DFT results

With r2SCAN, we obtain for SrSnSe2 in C2/c an electronic permittivity by r2SCAN of 9.01.
With r2SCAN, we obtain for Zn2(NH2)F3 in #8 an electronic permittivity by r2SCAN of 2.49.
Calculations on HfSnO4 in #65 with r2SCAN yield an electronic permittivity by r2SCAN of 4.17.
Calculations on Na2O2 in P-62m with r2SCAN yield an electronic permittivity by r2SCAN of 2.36.
With r2SCAN, we obtain for CsCaI3 in #63 an electronic permittivity by r2SCAN of 3.41.
With r2SCAN, we obtain for Cs2CdF4 in #139 an electronic permittivity by r2SCAN of 2.37.
With r2SCAN, we obtain for RbTl2BS3 in #11 an electronic permittivity by r2SCAN of 5.85.
Calculations on LiCa2CuP2 in #62 with r2SCAN yield an electronic permittivity by r2SCAN of 9.20.
In the lab, TiO2 (P42/mnm) shows an electronic permittivity of 7.37 (rutile, weighted mean over directions). With r2SCAN, we obtain for rutile TiO2 in P42/mnm an electronic permittivity by r2SCAN of 7.00.
Calculations on NiSiSe in #29 with r2SCAN yield an electronic permittivity by r2SCAN of 23.85.
Calculations on CaPbClF3 in P4/nmm with r2SCAN yield an electronic permittivity by r2SCAN of 3.38.
When As2S3 (P21/c) is measured, the electronic permittivity is 7.5. Calculations on As2S3 in P21 with r2SCAN yield an electronic permittivity by r2SCAN of 6.25.
With r2SCAN, we obtain for ordered AgTe0.5S1.5 in #9 an electronic permittivity by r2SCAN of 8.95.
With r2SCAN, we obtain for RbNa2BP2 in #139 an electronic permittivity by r2SCAN of 4.26.
With r2SCAN, we obtain for KAuF4 in #140 an electronic permittivity by r2SCAN of 2.28.
Calculations on BaGaSnH in #164 with r2SCAN yield an electronic permittivity by r2SCAN of 17.54.